Computed values

Calculations on Cs2PdSn6 (P-62m) with a sum over the Fermi surface (r2SCAN on LDA's structure, without spin-orbit coupling) yield a ρλ along the worst axis of 84.3 10⁻¹⁶ Ω m² and a transport spin polarisation Pt (negative for minority spin) of 0.0 %. With DFT (r2SCAN), we obtain for BaRhH8 (Fm-3m) an α²F-weighted log-average phonon energy from r2SCAN of 41.3 meV, an intrinsic London penetration depth calculated with r²SCAN of 76 nm, a coherence length ξ of the defect-free superconductor calculated with the r2SCAN functional of 7 nm, a relative spread of the superconducting gap Δk across the Fermi surface in r2SCAN of 23 % and a λ⟨ω²⟩ (r2SCAN) of 11954 meV². With HSE06 with spin-orbit coupling, we obtain for NaTl2InF6 (Fm-3m) a HSE06 direct–fundamental gap difference including SOC of 0.00 eV and a decrease in the HSE06 bandgap on including SOC of 0.18 eV. Calculations on NH4SnF3 (Cm) with HSE06+D3 yield a cell volume per atom of 11.9 A^3/atom. Calculations on Bi2HgS4 (Fd-3m) with r2SCAN+D4 yield a m*_DOS,e of 0.101 m_e, a m*e along the lightest axis of 0.108 m_e, an electron effective mass in the heaviest direction of 0.108 m_e, a vertical energy gap from the conduction band edge to the next band up of 2.04 eV, a valence-band DOS effective mass of 6.164 m_e and a hole effective mass in the lightest direction of 1.62 m_e. Calculations on SrHg3Ge (P4/nmm) with DFT (r2SCAN) yield a magnetic moment of 0.00 Bohr magnetons per atom. Calculations on Li2InSi (F-43m) with DFT (r2SCAN) yield a magnetic moment of 0.00 Bohr magnetons per atom. Calculations on CsCoTi2O6 (Immm) with r2SCAN+rVV10 yield a mass per unit volume of 4.57 g cm⁻³, a ΔE vs. competing phases of 60 meV per atom and an E_coh per atom of 5.92 eV atom⁻¹.